DFT results

| Formula | Space group | Method | Remark | Energy of mixing from LaCd2 and LaZn2 in the P6/mmm structure [meV/atom] |
|---|---|---|---|---|
| La2Zn3Cd | P-6m2 | DFT (r2SCAN) | doubtful: the cell and its end members may not have kept one structure | 20.89 |